Computed values

- AgBi2InS5 (Cmc21), S-site vacancy, Wyckoff position 4a at (0, 0.43, 0.93), chemical potentials most favourable to the defect: r2SCAN with HSE06 band edges formation energy with Fermi level in mid gap 0.74 eV
- LaBiCu2O2Se2 (P4mm), Sn on Bi's site, in the growth that favours it most: r2SCAN with HSE06 band edges formation energy with Fermi level in mid gap 1.74 eV
- BaAu2P4 (Fddd), Se-on-P substitution, growth conditions most conducive to defect formation: r2SCAN with HSE06 band edges (remark: further charges may be stable) formation energy with Fermi level in mid gap 2.05 eV
- NaTa3O8 (Ibam), Ti-on-Ta substitution, Wyckoff position 8j (0.24, 0.26, 0), chemical potential limit giving the lowest defect formation energy: r2SCAN with HSE06 band edges formation energy with Fermi level in mid gap 0.77 eV
- Ge3TeSe2 (P3m1), Se on the Ge site, Wyckoff position 1b at (1/3, 2/3, 0.32), growth conditions that minimize the defect formation energy: r2SCAN+rVV10 with HSE06 band edges (remark: further charges may be stable) formation energy with Fermi level in mid gap 0.87 eV
- half-Heusler VRuSb (F-43m), N on Sb's site, in the growth that favours it most: r2SCAN with HSE06 band edges formation energy with Fermi level in mid gap 6.26 eV
- chromium trioxide (Ama2), Li in an interstitial position, μi fixed by the host's decomposition phases: r2SCAN+rVV10 with HSE06 band edges (remark: further charges may be stable) formation energy with Fermi level in mid gap 0.39 eV
- scheelite-type SrMoO4 (I41/a), O vacancy, in the growth that favours it most: r2SCAN with HSE06 band edges (remark: further charges may be stable) formation energy with Fermi level in mid gap 0.97 eV
- ordered Mg0.5Cd0.5Te (Cm), Co-on-Mg substitution, Wyckoff position 2a at (0.25, 0, 0.75), chemical potentials most favourable to the defect: r2SCAN+rVV10 with HSE06 band edges formation energy with Fermi level in mid gap 0.54 eV
- TbSF (P4/nmm), Cl on S's site, in the growth that favours it most: r2SCAN with HSE06 band edges (remark: Its formation energy is below zero at every Fermi level, so either the crystal takes up this defect in bulk, or a competing phase that would limit it isn't listed) formation energy with Fermi level in mid gap -1.21 eV
- rubidium molybdenyl iodate (Pna21), H in an interstitial position, μi fixed by the host's decomposition phases: r2SCAN with HSE06 band edges formation energy with Fermi level in mid gap 0.64 eV
- hexagonal dysprosium oxide, C-on-O substitution, Wyckoff position 1a at (0, 0, 0), chemical potentials most favourable to the defect: r2SCAN with HSE06 band edges (remark: further charges may be stable) formation energy with Fermi level in mid gap 2.84 eV